Relaxed structures from a DFT study of these cases:
- an O vacancy with added Cl near the interface of amorphous La2O3 on amorphous SiO2
- an O vacancy near the interface of amorphous La2O3 on amorphous SiO2

They can include metastable forms and reference structures, such as a clean host or a free molecule. Learned potentials proposed many of the starting structures, and made any amorphous part.

A periodic cell (ClLa36O123Si35, charge +1), relaxed in HSE06:
195
Lattice="11 0 0 0 11 0 0 0 26.0342" pbc="T T T"
Si 1.282 3.875 0.183
O 5.637 8.075 0.166
O 0.941 8.161 0.291
La 1.271 0.783 0.443
O 7.363 10.825 0.496
O 9.908 0.424 0.827
La 8.626 2.934 0.784
La 10.241 6.487 0.81
O 2.706 3.465 0.91
O 3.01 10.427 0.957
O 0.08 3.24 1.084
La 2.764 6.934 1.281
O 5.99 3.298 1.725
O 8.777 4.945 2.091
La 7.223 8.93 2.263
O 5.389 10.534 2.312
O 0.776 5.909 2.525
O 9.497 8.319 2.497
O 4.368 5.925 2.754
O 1.211 0.601 2.884
O 8.66 2.027 2.905
La 6.728 5.199 3.164
La 3.187 3.972 3.287
O 2.644 8.216 3.285
La 3.208 10.509 3.27
La 10.005 10.976 3.308
La 6.333 1.428 3.481
La 10.287 3.906 3.688
O 6.628 7.491 3.99
O 3.876 1.98 4.082
O 7.801 10.415 4.068
La 0.296 7.484 4.158
O 7.072 3.738 4.821
O 1.422 3.833 4.788
La 4.229 7.286 4.815
O 10.433 1.626 5.046
O 9.892 5.746 5.091
O 4.06 5.032 5.326
O 10.441 9.289 5.419
La 1.681 1.629 5.501
O 2.713 10.5 5.649
La 7.962 8.633 5.755
O 6.145 1.204 5.854
O 2.024 7.277 6.011
La 8.434 1.325 6.2
La 5.418 3.491 6.455
O 5.565 8.307 6.692
La 2.019 5.065 6.863
La 1.474 9.308 7.01
La 9.111 5.331 7.237
O 7.907 10.419 7.323
O 1.791 2.559 7.651
La 5.316 10.514 7.683
O 9.14 2.885 7.793
O 6.839 4.815 7.861
O 8.279 7.474 7.865
O 3.857 4.626 8.152
O 0.159 5.591 8.219
O 5.458 1.965 8.54
La 5.989 6.907 8.623
O 3.144 9.993 8.597
O 0.111 10.631 8.769
La 10.956 2.042 9.202
La 8.959 9.521 9.262
La 3.459 2.776 9.367
La 7.42 3.084 9.441
O 6.355 9.126 9.478
O 8.881 1.405 10.275
Cl 2.885 7.204 10.284
O 8.79 4.988 10.374
La 0.049 5.86 10.442
La 1.727 10.008 10.408
O 0.928 3.691 10.599
O 2.056 1.239 10.716
O 10.694 8.33 10.662
O 5.972 6.59 11.185
O 3.972 3.839 11.586
O 8.403 9.8 11.575
O 6.518 2.852 11.672
La 6.298 8.899 11.727
La 8.276 1.093 12.395
La 7.822 5.359 12.367
O 5.757 0.063 12.465
La 1.759 2.752 12.456
Si 5.224 3.329 12.498
La 4.087 6.144 12.707
O 10.298 6.22 12.898
La 10.044 8.706 12.863
O 1.404 9.598 12.879
O 10.885 1.528 12.977
O 1.728 5.179 13.123
O 4.503 2.182 13.427
O 8.721 3.353 13.379
O 5.657 4.616 13.371
O 7.888 7.655 13.425
Si 4.915 0.625 13.696
Si 0.407 5.641 13.93
O 5.401 7.715 13.925
O 3.493 10.896 13.938
O 9.538 10.691 14.122
Si 2.083 10.137 14.227
Si 10.631 0.828 14.418
Si 6.835 7.787 14.664
Si 9.409 3.474 14.82
O 10.75 4.418 14.774
O 1.062 0.199 14.969
O 5.934 0.61 14.963
O 0.826 6.849 14.978
O 2.482 8.854 15.155
O 9.951 2.022 15.351
O 3.399 6.283 15.421
O 7.045 9.223 15.397
O 7.209 6.627 15.747
Si 2.168 7.381 15.713
O 8.255 4.179 15.758
Si 6.535 10.594 16.066
O 5.573 4.727 16.28
Si 7.155 5.165 16.436
Si 4.146 5.392 16.625
O 7.749 0.326 16.84
O 3.045 4.278 17.034
O 5.307 10.294 17.066
O 2.049 7.489 17.318
O 0.917 2.836 17.816
O 4.382 6.446 17.831
O 7.551 5.199 18.019
Si 8.226 1.163 18.128
O 9.832 1.331 18.208
O 7.524 2.618 18.201
Si 2.339 3.465 18.24
Si 3.25 7.455 18.416
Si 5.116 9.887 18.604
O 3.372 2.3 18.659
O 3.868 8.893 18.703
Si 10.693 2.547 18.843
Si 8.088 3.963 18.921
O 9.708 3.838 18.968
O 6.503 9.184 19.106
O 4.778 0.203 19.48
O 7.782 0.418 19.48
O 1.936 4.423 19.487
O 2.697 6.884 19.789
Si 3.692 1.31 19.895
Si 7.592 9.937 20.044
O 9.053 9.257 20.205
O 0.272 2.178 20.317
O 2.344 0.562 20.374
O 7.537 4.068 20.436
Si 2.439 5.506 20.563
O 4.281 2.233 21.088
Si 1.025 1.036 21.193
O 3.81 4.899 21.157
O 0.312 8.225 21.169
Si 10.226 9.404 21.333
O 10.986 10.818 21.316
O 6.851 10.073 21.456
O 1.412 5.921 21.752
Si 4.314 3.597 21.946
Si 7.374 3.841 22.015
Si 1.3 7.484 22.217
O 2.827 8.084 22.186
O 5.809 3.879 22.442
O 7.941 2.4 22.524
O 1.569 1.597 22.614
O 9.47 9.271 22.743
O 8.089 5.036 22.818
Si 6.28 10.068 22.917
O 4.715 9.701 23.082
O 3.401 3.42 23.278
Si 3.848 8.352 23.385
O 6.353 0.531 23.598
O 4.924 7.201 23.698
O 0.787 7.767 23.719
Si 2.406 2.236 23.85
O 7.12 9.019 23.811
Si 7.509 1.651 23.9
Si 8.695 8.662 23.983
O 8.904 7.092 24.194
Si 8.221 5.615 24.317
O 8.789 0.879 24.551
O 0.946 10.313 24.726
O 3.364 1.384 24.832
O 1.283 2.916 24.833
O 3.021 8.625 24.765
Si 1.327 8.798 24.908
O 6.915 2.651 24.992
O 6.754 5.85 25.011
Si 5.439 6.808 25.212
O 9.128 4.8 25.319
O 9.181 9.323 25.371
La 4.855 3.55 25.796
O 4.347 5.792 25.811
Si 8.813 10.844 25.847
O 1.209 5.428 25.914
La 4.885 10.447 25.961

A periodic cell (ClLa36O123Si35, net moment 1 μB), relaxed in HSE06:
195
Lattice="11 0 0 0 11 0 0 0 26.0342" pbc="T T T"
La 4.946 10.456 0.03
Si 1.289 3.891 0.168
O 5.664 8.106 0.216
O 0.931 8.201 0.295
La 1.341 0.831 0.473
O 7.416 10.82 0.528
O 9.967 0.435 0.817
La 8.653 2.982 0.758
O 2.698 3.418 0.886
La 10.254 6.515 0.863
O 3.061 10.448 1.03
O 0.078 3.274 1.059
La 2.743 6.976 1.328
O 5.958 3.315 1.607
O 8.782 4.992 2.065
La 7.28 9.065 2.431
O 5.426 10.611 2.403
O 0.77 6.04 2.567
O 9.539 8.376 2.591
O 4.213 5.887 2.801
O 1.3 0.772 2.884
O 8.639 2.094 2.86
La 6.569 5.356 2.859
La 10.097 0.035 3.312
La 3.135 3.868 3.32
O 2.617 8.251 3.333
La 3.235 10.544 3.378
La 6.385 1.615 3.549
La 10.215 3.903 3.762
O 6.436 7.558 3.971
O 3.893 1.941 4.189
La 0.271 7.579 4.224
O 7.924 10.371 4.306
O 6.606 3.96 4.503
O 1.361 3.692 4.771
La 4.065 7.237 4.874
O 10.342 1.731 5.022
O 0.28 9.838 5.065
O 9.972 5.69 5.218
O 3.801 5.002 5.39
La 1.572 1.5 5.522
O 6.396 1.473 5.863
O 3.178 10.424 5.887
La 7.49 8.507 5.967
O 1.871 7.303 6.132
La 8.568 0.978 6.388
La 5.365 3.554 6.42
La 1.85 5.006 6.813
O 5.375 8.093 6.806
La 1.472 9.455 7.091
La 9.012 5.402 7.316
O 7.483 10.232 7.523
O 1.79 2.577 7.569
O 8.844 7.71 7.627
O 8.867 2.927 7.678
La 5.007 10.572 7.663
O 6.674 4.986 7.884
O 10.565 0.009 8
O 3.76 4.826 8.248
O 0.007 4.947 8.321
O 5.277 1.997 8.494
O 2.89 10.392 8.687
La 5.208 6.656 8.796
La 10.771 2.3 8.958
La 9.147 9.543 9.151
La 3.311 2.791 9.415
La 7.252 3.093 9.389
O 5.27 9.128 9.692
O 8.867 1.546 10.181
Cl 2.571 7.121 10.166
O 8.769 4.852 10.369
La 0.005 5.685 10.496
O 10.41 8.038 10.539
O 1.031 3.475 10.614
La 3.136 10.03 10.885
O 2.739 1.239 11.115
O 5.955 6.491 11.102
O 8.406 9.891 11.428
O 4.011 3.881 11.598
O 6.52 2.79 11.674
La 6.306 8.779 11.703
La 8.384 1.142 12.289
O 5.221 10.829 12.292
La 7.817 5.342 12.354
Si 5.247 3.335 12.505
La 1.859 2.675 12.571
La 4.062 6.204 12.728
La 10.094 8.712 12.675
O 10.318 6.178 12.894
O 1.473 9.602 12.871
O 10.904 1.475 12.987
O 1.724 5.135 13.144
O 8.754 3.369 13.371
O 5.719 4.621 13.362
O 8.019 7.663 13.408
O 4.583 2.174 13.466
Si 4.802 0.563 13.642
Si 0.406 5.604 13.946
O 5.556 7.645 13.96
O 9.45 10.67 14.032
O 3.356 0.053 14.169
Si 2.027 10.116 14.284
Si 10.566 0.758 14.405
O 6.039 0.395 14.703
Si 6.988 7.746 14.668
Si 9.416 3.438 14.824
O 10.745 4.397 14.819
O 0.913 0.059 15.041
O 0.829 6.809 14.996
O 2.473 8.833 15.191
O 9.928 1.972 15.337
O 3.42 6.293 15.415
O 7.181 9.135 15.498
O 7.384 6.554 15.71
Si 2.161 7.354 15.723
O 8.257 4.066 15.804
Si 6.61 10.557 15.969
O 5.607 4.751 16.263
Si 7.203 5.128 16.428
Si 4.181 5.41 16.606
O 7.757 0.4 16.745
O 3.08 4.295 17.017
O 5.363 10.351 16.979
O 2.047 7.432 17.334
O 0.91 2.906 17.79
O 4.418 6.459 17.818
O 7.559 5.191 18.023
Si 8.234 1.173 18.073
O 9.839 1.36 18.17
O 7.514 2.613 18.225
Si 2.339 3.517 18.221
Si 3.283 7.47 18.391
Si 5.133 9.922 18.508
O 3.873 8.938 18.578
O 3.342 2.332 18.656
Si 10.697 2.571 18.815
Si 8.081 3.96 18.934
O 9.7 3.844 18.989
O 6.487 9.188 19.063
O 4.784 0.232 19.391
O 7.808 0.38 19.404
O 1.95 4.504 19.452
O 2.792 6.942 19.808
Si 3.7 1.319 19.858
Si 7.582 9.923 20.011
O 9.037 9.229 20.201
O 0.312 2.193 20.272
O 2.369 0.556 20.36
O 7.52 4.078 20.444
Si 2.485 5.553 20.548
O 4.31 2.228 21.054
O 3.842 4.896 21.122
Si 1.037 1.038 21.155
O 0.326 8.242 21.17
O 10.981 10.831 21.234
Si 10.227 9.415 21.308
O 6.835 10.09 21.422
O 1.459 5.961 21.741
Si 4.321 3.588 21.918
Si 7.375 3.846 22.025
Si 1.324 7.52 22.224
O 2.85 8.119 22.209
O 7.971 2.412 22.516
O 5.807 3.859 22.453
O 1.549 1.592 22.587
O 9.494 9.341 22.731
O 8.072 5.052 22.819
Si 6.295 10.086 22.902
O 4.735 9.718 23.088
O 3.374 3.421 23.223
Si 3.862 8.383 23.42
O 6.381 0.549 23.579
O 0.803 7.807 23.721
Si 2.382 2.244 23.822
O 4.925 7.223 23.751
O 7.146 9.04 23.787
Si 7.536 1.663 23.895
Si 8.724 8.696 23.961
O 8.945 7.124 24.111
Si 8.254 5.661 24.303
O 8.806 0.89 24.56
O 0.978 10.358 24.736
O 3.35 1.407 24.805
O 1.274 2.958 24.795
O 3.03 8.656 24.793
Si 1.335 8.838 24.92
O 6.936 2.675 24.967
O 6.809 5.925 25.031
O 9.175 4.851 25.294
Si 5.47 6.84 25.26
O 9.211 9.335 25.357
La 4.826 3.534 25.726
O 1.247 5.454 25.95
O 4.416 5.805 25.891
Si 8.858 10.854 25.858

A periodic cell (ClLa36O123Si35, net moment 1 μB), relaxed in HSE06:
195
Lattice="11 0 0 0 11 0 0 0 26.0342" pbc="T T T"
La 4.929 10.447 0.048
Si 1.262 3.905 0.162
O 5.666 8.098 0.221
O 0.91 8.209 0.308
La 1.323 0.845 0.454
O 7.395 10.829 0.54
O 9.947 0.447 0.804
La 8.636 2.982 0.76
O 2.671 3.443 0.882
La 10.222 6.526 0.868
O 0.05 3.278 1.043
O 3.037 10.452 1.024
La 2.712 6.959 1.341
O 5.882 3.305 1.622
O 8.757 4.992 2.067
La 7.259 9.058 2.439
O 5.397 10.578 2.421
O 0.721 6.051 2.579
O 9.523 8.378 2.615
O 1.278 0.817 2.838
O 4.208 5.894 2.803
O 8.609 2.086 2.854
La 6.548 5.348 2.858
La 10.091 0.05 3.29
La 3.176 3.839 3.309
O 2.598 8.231 3.328
La 3.169 10.527 3.375
La 6.359 1.589 3.575
La 10.23 3.887 3.748
O 6.445 7.549 3.983
O 3.876 1.902 4.197
La 0.236 7.574 4.241
O 7.919 10.369 4.325
O 6.56 3.926 4.483
O 1.384 3.665 4.736
La 4.065 7.258 4.88
O 10.339 1.73 5.002
O 0.412 9.905 4.965
O 10.037 5.609 5.252
O 3.808 5.007 5.385
La 1.565 1.495 5.516
O 6.369 1.457 5.899
O 3.245 10.366 5.871
La 7.509 8.542 5.968
O 1.877 7.31 6.115
La 8.584 0.989 6.403
La 5.38 3.584 6.429
La 1.84 5.012 6.754
O 5.375 8.11 6.838
La 1.431 9.463 7.029
La 9.055 5.512 7.345
O 9.281 7.89 7.281
O 1.823 2.622 7.541
O 7.485 10.228 7.546
O 8.897 2.977 7.648
La 4.984 10.602 7.599
O 10.566 0.106 7.89
O 6.707 5.019 7.877
O 3.749 4.899 8.258
O 0.037 4.988 8.33
O 5.276 2.043 8.497
O 2.822 10.457 8.624
La 5.237 6.704 8.811
La 10.799 2.337 8.912
La 9.234 9.466 9.091
La 3.325 2.869 9.396
La 7.294 3.107 9.354
O 5.084 9.162 9.775
O 8.933 1.589 10.153
O 8.817 4.82 10.383
La 0.063 5.695 10.499
Cl 2.689 7.101 10.498
O 10.578 8.092 10.517
O 1.069 3.512 10.626
La 3.077 10.092 10.792
O 2.74 1.269 11.066
O 5.844 6.488 11.229
O 8.479 9.916 11.407
O 6.556 2.689 11.637
O 4.065 3.846 11.645
La 6.428 8.803 11.576
La 8.495 1.178 12.254
La 7.867 5.372 12.321
O 5.054 10.626 12.348
Si 5.314 3.238 12.499
La 1.883 2.663 12.569
La 10.144 8.722 12.654
La 4.167 6.058 12.819
O 10.379 6.177 12.89
O 1.533 9.617 12.912
O 10.951 1.454 13.022
O 1.771 5.079 13.221
O 4.625 2.078 13.428
O 8.798 3.396 13.351
O 5.807 4.502 13.384
O 8.039 7.682 13.383
Si 4.778 0.471 13.671
O 5.552 7.688 13.904
Si 0.437 5.589 13.97
O 9.463 10.659 14.029
O 3.337 0.094 14.305
Si 2.032 10.121 14.348
Si 10.569 0.742 14.435
Si 6.988 7.753 14.627
O 6.059 0.323 14.676
Si 9.419 3.443 14.823
O 10.737 4.413 14.854
O 0.854 6.805 15.008
O 0.886 0.023 15.105
O 2.496 8.826 15.228
O 9.916 1.971 15.333
O 3.448 6.296 15.445
O 7.197 9.096 15.52
O 7.343 6.516 15.636
Si 2.177 7.346 15.746
O 8.238 4.044 15.79
Si 6.62 10.524 15.97
O 5.59 4.73 16.275
Si 7.189 5.112 16.405
Si 4.177 5.398 16.646
O 7.753 0.388 16.744
O 3.06 4.293 17.029
O 5.365 10.331 16.974
O 2.05 7.409 17.355
O 0.896 2.896 17.791
O 4.417 6.436 17.863
O 7.558 5.193 17.996
Si 8.219 1.171 18.072
O 9.824 1.354 18.168
O 7.502 2.614 18.215
Si 2.316 3.517 18.234
Si 3.28 7.459 18.417
Si 5.126 9.917 18.506
O 3.87 8.929 18.583
O 3.326 2.341 18.673
Si 10.681 2.565 18.815
Si 8.07 3.964 18.921
O 9.689 3.841 18.981
O 6.478 9.188 19.071
O 4.767 0.232 19.378
O 7.789 0.384 19.405
O 1.915 4.513 19.453
O 2.775 6.945 19.832
Si 3.687 1.315 19.863
Si 7.567 9.93 20.02
O 9.021 9.236 20.213
O 0.294 2.185 20.271
O 2.356 0.552 20.364
O 7.511 4.087 20.432
Si 2.46 5.549 20.558
O 4.305 2.215 21.062
O 3.822 4.883 21.107
Si 1.023 1.035 21.158
O 0.302 8.234 21.186
O 10.972 10.826 21.244
Si 10.21 9.414 21.322
O 6.814 10.104 21.426
O 1.44 5.954 21.756
Si 4.311 3.584 21.912
Si 7.364 3.852 22.014
Si 1.303 7.513 22.241
O 2.826 8.117 22.22
O 5.796 3.868 22.439
O 7.952 2.416 22.51
O 1.534 1.601 22.585
O 9.473 9.344 22.743
O 8.061 5.055 22.813
Si 6.266 10.102 22.905
O 4.708 9.725 23.086
O 3.363 3.428 23.216
Si 3.842 8.387 23.428
O 6.346 0.567 23.575
O 0.783 7.796 23.737
Si 2.365 2.259 23.818
O 4.912 7.232 23.754
O 7.12 9.062 23.794
Si 7.511 1.671 23.89
Si 8.694 8.703 23.97
O 8.903 7.13 24.116
Si 8.229 5.659 24.303
O 8.774 0.883 24.552
O 0.957 10.352 24.728
O 3.328 1.421 24.805
O 1.257 2.981 24.782
O 3.012 8.655 24.802
Si 1.317 8.836 24.93
O 6.922 2.687 24.966
O 6.777 5.904 25.025
O 9.153 4.856 25.294
Si 5.451 6.838 25.263
O 9.182 9.335 25.369
La 4.803 3.538 25.721
O 4.387 5.811 25.889
Si 8.831 10.859 25.859
O 1.209 5.469 25.953

A periodic cell (ClLa36O123Si35, charge -1), relaxed in HSE06:
195
Lattice="11 0 0 0 11 0 0 0 26.0342" pbc="T T T"
La 4.895 10.438 0.087
Si 1.27 3.924 0.236
O 5.691 8.1 0.222
O 0.876 8.227 0.308
La 1.3 0.846 0.437
O 7.357 10.883 0.541
O 9.914 0.475 0.78
La 8.57 3.033 0.777
La 10.175 6.567 0.901
O 2.688 3.495 0.958
O 2.994 10.418 1.025
O 0.04 3.284 1.074
La 2.656 6.952 1.381
O 6.015 3.323 1.45
O 8.713 5.039 2.086
O 5.347 10.584 2.42
La 7.249 9.112 2.482
O 0.605 6.048 2.635
O 9.518 8.428 2.634
O 1.237 0.808 2.752
La 6.458 5.467 2.753
O 4.175 5.981 2.816
O 8.557 2.138 2.871
La 10.099 0.092 3.25
O 2.484 8.211 3.333
La 3.073 10.495 3.402
La 6.32 1.646 3.507
La 3.33 3.881 3.461
La 10.299 3.972 3.731
O 6.463 7.583 3.985
O 5.866 3.928 4.157
O 3.719 1.773 4.318
La 0.198 7.598 4.296
O 7.929 10.398 4.338
O 1.442 3.714 4.786
O 10.38 1.8 4.904
O 0.551 10.011 4.901
La 4.035 7.422 4.975
O 9.949 5.628 5.286
La 1.545 1.521 5.533
O 3.807 5.156 5.495
O 6.619 1.821 5.74
O 3.447 9.872 5.834
La 7.629 8.566 5.985
O 1.823 7.289 6.149
La 8.644 1.055 6.313
La 5.415 3.677 6.459
La 1.917 5.018 6.835
O 5.529 7.986 6.916
La 1.344 9.433 7.023
O 9.557 8.091 7.121
La 9.171 5.657 7.485
O 7.506 10.287 7.5
O 1.866 2.625 7.553
O 9.019 3.026 7.61
O 10.665 0.244 7.681
La 4.952 10.318 7.705
O 6.834 4.998 7.886
O 3.854 4.762 8.304
O 5.339 1.986 8.396
O 0.126 5.012 8.427
O 2.776 10.493 8.554
La 10.853 2.325 8.855
La 5.301 6.611 8.86
La 9.308 9.777 9.127
La 7.373 2.987 9.254
La 3.406 2.662 9.371
O 5.059 8.982 9.696
O 8.983 1.322 9.952
O 8.957 4.427 10.461
Cl 2.662 6.941 10.533
O 0.201 9.361 10.483
O 1.117 3.369 10.671
La 0.167 5.388 10.655
La 2.57 9.957 10.759
O 2.718 1.15 11.085
O 5.845 6.441 11.251
O 8.364 9.998 11.412
O 6.575 2.512 11.55
O 4.116 3.747 11.598
La 6.37 8.81 11.574
La 8.635 1.243 12.155
La 7.929 5.438 12.199
Si 5.38 3.128 12.429
O 4.814 10.409 12.412
La 10.148 8.819 12.509
La 2.027 2.552 12.633
La 4.237 5.961 12.836
O 10.441 6.233 12.883
O 0.039 1.47 13.087
O 1.495 9.568 13.077
O 1.749 5.001 13.224
O 8.834 3.433 13.329
O 5.89 4.391 13.306
O 4.649 1.98 13.356
O 8.051 7.716 13.374
Si 4.692 0.371 13.665
O 5.569 7.613 13.926
Si 0.451 5.598 13.984
O 9.462 10.697 13.971
O 3.245 0.179 14.396
Si 10.565 0.751 14.467
Si 1.994 10.129 14.481
Si 7.017 7.734 14.618
O 5.989 0.228 14.655
Si 9.411 3.465 14.814
O 10.695 4.478 14.896
O 0.911 6.807 15.007
O 0.819 0.007 15.224
O 9.901 1.992 15.337
O 2.522 8.866 15.377
O 3.47 6.302 15.473
O 7.189 9.063 15.55
O 7.391 6.5 15.63
O 8.213 4.003 15.794
Si 2.201 7.351 15.783
Si 6.596 10.493 15.957
O 5.591 4.737 16.258
Si 7.196 5.103 16.39
O 7.726 0.4 16.698
Si 4.184 5.393 16.665
O 3.073 4.276 17.04
O 5.368 10.316 17.001
O 2.045 7.345 17.394
O 0.894 2.881 17.788
O 4.424 6.408 17.903
Si 8.2 1.164 18.034
O 7.552 5.187 17.987
O 9.807 1.344 18.149
O 7.487 2.606 18.213
Si 2.308 3.508 18.239
Si 3.279 7.431 18.444
Si 5.114 9.896 18.524
O 3.856 8.908 18.59
O 3.309 2.332 18.697
Si 10.669 2.55 18.8
Si 8.063 3.958 18.907
O 9.682 3.83 18.964
O 6.453 9.159 19.11
O 4.741 0.209 19.394
O 7.767 0.358 19.354
O 1.893 4.513 19.448
Si 3.675 1.303 19.884
O 2.773 6.936 19.863
Si 7.553 9.93 20.024
O 9.008 9.242 20.23
O 0.274 2.173 20.262
O 2.343 0.554 20.403
O 7.512 4.099 20.419
Si 2.437 5.536 20.567
O 4.311 2.2 21.073
O 3.798 4.861 21.102
Si 1.002 1.046 21.179
O 0.276 8.232 21.202
Si 10.193 9.42 21.345
O 10.96 10.829 21.267
O 6.814 10.155 21.429
O 1.413 5.942 21.76
Si 4.309 3.576 21.911
Si 7.364 3.848 22
O 2.8 8.107 22.223
Si 1.279 7.502 22.251
O 5.794 3.885 22.417
O 7.937 2.394 22.457
O 1.496 1.646 22.601
O 8.075 5.034 22.812
O 9.453 9.361 22.761
Si 6.231 10.129 22.897
O 4.676 9.729 23.042
O 3.365 3.429 23.217
Si 3.818 8.398 23.424
O 6.297 0.594 23.566
O 0.764 7.776 23.747
Si 2.35 2.282 23.836
O 4.887 7.246 23.761
O 7.082 9.087 23.783
Si 7.493 1.678 23.858
Si 8.652 8.721 23.976
O 8.856 7.146 24.086
Si 8.212 5.666 24.297
O 8.739 0.862 24.511
O 0.924 10.347 24.697
O 3.309 1.422 24.805
O 1.284 3.023 24.826
O 2.99 8.669 24.796
O 6.933 2.737 24.895
Si 1.292 8.839 24.929
O 6.747 5.898 24.994
O 9.141 4.898 25.308
Si 5.438 6.849 25.266
O 9.122 9.342 25.385
La 4.794 3.552 25.686
O 4.384 5.829 25.916
Si 8.788 10.882 25.851
O 1.183 5.487 26.014

A periodic cell (ClLa36O123Si35, charge -1), relaxed in HSE06:
195
Lattice="11 0 0 0 11 0 0 0 26.0342" pbc="T T T"
Si 1.375 3.874 0.08
La 4.889 10.46 0.08
O 5.705 8.124 0.23
O 0.987 8.192 0.33
La 1.336 0.862 0.491
O 7.405 10.83 0.549
O 9.976 0.402 0.814
La 8.729 3.024 0.781
O 2.732 3.315 0.848
O 0.124 3.242 0.879
La 10.342 6.464 0.955
O 3.021 10.478 1.102
La 2.816 7.024 1.42
O 6.121 3.29 1.524
O 8.814 4.956 2.203
La 7.251 8.992 2.401
O 5.39 10.596 2.405
O 9.477 8.207 2.526
O 0.922 6.18 2.614
O 8.614 2.046 2.809
La 6.481 5.345 2.777
O 1.316 0.877 2.931
O 4.1 5.684 2.912
La 10.071 0.051 3.288
La 6.405 1.532 3.399
La 2.742 3.799 3.36
O 2.855 8.333 3.357
La 3.173 10.619 3.489
O 6.377 7.509 3.933
O 4.116 2.197 4.122
La 9.575 3.879 4.283
La 0.094 7.545 4.286
O 7.909 10.264 4.253
O 6.957 4.14 4.531
O 0.989 3.645 4.845
La 4 7.123 4.942
O 0.236 9.787 4.934
O 10.109 1.637 4.988
O 3.576 4.893 5.589
O 10.051 5.758 5.622
O 6.52 1.54 5.677
La 1.236 1.479 5.821
O 1.787 7.358 6.046
La 7.402 8.562 5.954
O 2.95 10.651 6.034
La 5.35 3.437 6.138
La 8.568 0.939 6.504
La 1.422 5.111 6.697
O 5.25 8.107 6.777
La 1.258 9.41 7.104
O 9.049 8.012 7.446
O 8.789 3.072 7.501
O 7.295 10.267 7.521
O 10.814 0.42 7.604
O 1.611 2.839 7.676
La 4.832 10.412 7.778
La 8.814 5.667 7.851
O 6.284 4.937 8.048
O 4.977 2.022 8.241
O 10.887 5.084 8.505
O 2.84 9.72 8.752
O 2.858 5.481 8.907
La 4.969 6.742 8.934
La 10.614 2.626 9.037
La 7.058 2.863 9.165
La 9.003 9.61 9.226
La 3.227 3.114 9.324
O 5.583 8.914 9.572
O 8.834 1.26 9.864
O 8.567 4.328 10.106
La 0.856 5.91 10.37
O 0.044 9.372 10.473
O 2.425 1.453 10.755
O 1.002 3.745 10.759
La 2.179 10.231 10.856
O 5.914 6.424 11.28
Cl 3.068 7.563 11.325
O 6.443 2.248 11.467
O 8.247 9.957 11.484
O 4.152 3.763 11.566
La 6.245 8.783 11.683
La 8.069 5.428 11.937
La 8.547 1.197 12.104
Si 5.375 3.033 12.37
O 4.638 10.464 12.364
La 1.953 2.723 12.58
La 10.079 8.773 12.563
O 10.778 6.314 12.69
O 0.103 1.43 13.014
La 4.451 5.854 13.055
O 1.367 9.627 13.146
O 8.871 3.431 13.176
O 6.055 4.221 13.22
O 4.534 1.987 13.337
O 2.018 5.048 13.342
O 8.144 7.581 13.406
Si 4.602 0.378 13.657
Si 0.621 5.652 13.898
O 9.433 10.753 13.932
O 5.668 7.616 14.036
O 3.188 0.188 14.442
Si 10.562 0.786 14.41
Si 1.921 10.162 14.54
O 5.943 0.207 14.594
Si 9.446 3.523 14.661
O 10.763 4.495 14.671
Si 7.143 7.732 14.661
O 0.953 6.79 15.05
O 9.915 2.065 15.232
O 0.754 0.054 15.27
O 2.465 8.906 15.432
O 7.357 9.149 15.438
O 3.539 6.382 15.527
O 8.288 4.108 15.67
O 7.496 6.618 15.796
Si 2.224 7.375 15.828
Si 6.644 10.509 15.879
O 5.673 4.825 16.206
Si 7.292 5.15 16.389
O 7.734 0.469 16.612
Si 4.269 5.45 16.686
O 5.459 10.209 16.944
O 3.172 4.313 17.037
O 2.104 7.348 17.445
O 1.007 2.884 17.737
O 4.51 6.426 17.949
Si 8.286 1.154 17.96
O 9.897 1.339 18.042
O 7.643 5.145 17.985
O 7.578 2.589 18.198
Si 2.404 3.527 18.221
Si 3.348 7.437 18.484
Si 5.209 9.867 18.488
O 3.925 8.916 18.619
O 3.424 2.363 18.666
Si 10.773 2.518 18.727
O 9.793 3.799 18.919
Si 8.175 3.924 18.899
O 6.531 9.132 19.111
O 4.878 0.232 19.293
O 7.9 0.302 19.264
O 1.967 4.513 19.439
Si 3.804 1.3 19.816
O 2.862 6.922 19.904
Si 7.64 9.917 20.002
O 0.382 2.111 20.181
O 9.076 9.201 20.241
O 2.476 0.522 20.301
O 7.666 4.057 20.423
Si 2.514 5.511 20.585
O 4.445 2.165 21.025
Si 1.133 0.99 21.088
O 3.861 4.809 21.116
O 0.329 8.171 21.222
O 0.1 10.768 21.173
Si 10.283 9.395 21.328
O 6.9 10.22 21.397
O 1.502 5.914 21.791
Si 4.431 3.526 21.89
Si 7.486 3.818 22.003
O 2.862 8.105 22.238
Si 1.35 7.477 22.276
O 5.91 3.88 22.373
O 1.648 1.562 22.513
O 8.027 2.36 22.486
O 8.192 4.995 22.827
O 9.57 9.432 22.761
Si 6.328 10.113 22.871
O 4.777 9.694 23.01
O 3.538 3.311 23.218
Si 3.885 8.399 23.432
O 6.389 0.555 23.595
O 7.182 9.03 23.703
Si 2.473 2.178 23.78
O 4.902 7.211 23.802
O 0.851 7.781 23.772
Si 7.567 1.658 23.889
Si 8.761 8.716 23.932
O 9.009 7.145 23.97
Si 8.332 5.699 24.277
O 8.816 0.864 24.564
O 1.386 2.987 24.68
O 3.373 1.304 24.789
O 3.069 8.734 24.801
O 0.963 10.35 24.759
O 6.994 2.722 24.919
O 6.882 5.997 24.968
Si 1.363 8.845 24.958
O 9.224 4.943 25.334
Si 5.528 6.849 25.282
O 9.172 9.314 25.367
La 4.874 3.506 25.75
Si 8.844 10.842 25.872
O 1.387 5.448 25.97
O 4.565 5.785 26.007
